r2SCAN+rVV10 on r2SCAN geometries gives one impact of a neutral 25 eV Cl atom on monolayer MoS₂ (normal incidence, aim line 1.44 Å off one topmost S and 1.89 Å off a second topmost S, 0 K) (remark: not checked against measurements; a longer run might end differently; one trajectory, not a mean) a lasting energy change (of the relaxed slab holding the Cl and whatever left it, at rest, over the untouched slab and the free projectile) of -0.83 eV.
DFT-r2SCAN gives one impact of a neutral 25 eV Br atom on adsorbate-free monoclinic HfO₂(1̄11) (incidence along the surface normal, lateral distance 0.80 Å to the O atom 1.2 Å below the top and 1.59 Å to the Hf atom 1.2 Å below the top, slab temperature 0 K) (remark: not checked against measurements; one trajectory, not a mean) a lasting energy change (of the relaxed slab holding the Br and whatever left it, at rest, over the untouched slab and the free projectile) of -0.85 eV.
r2SCAN+rVV10 on r2SCAN geometries predicts that one impact of a neutral 5 eV F atom on amorphous SiO₂ with 1.4 free OH groups per nm² (incident along the normal, aimed at a point 0.1 Å from the highest Si atom, on a line that passes 1.28 Å from O at the top and 1.96 Å from H 0.1 Å above the top, slab at 0 K) (remark: not checked against measurements; one trajectory, not a mean; a learned potential made the glass) has a lasting energy change (of the relaxed slab holding the F and whatever left it, at rest, over the untouched slab and the free projectile) of -1.20 eV.
RPBE on r2SCAN geometries gives one impact of a neutral 15 eV Ar atom on bare Ge(100)-p(2×2) surface with asymmetric dimers (at normal incidence, aiming point 0.1 Å from the highest Ge atom, line of incidence 0.10 Å from surface Ge and 1.87 Å from Ge at a depth of 1.6 Å, substrate at 0 K) (remark: not checked against measurements; the slab is thin for this impact; not converged with the k-mesh; one trajectory, not a mean) a lasting energy change (of the relaxed slab and whatever left it, at rest, over the untouched slab and the free projectile) of 4.75 eV.